DFT results

Compound, Symmetry, Functional, Formation energy [eV/atom]
GeSi3, P3m1, LAK, 0.04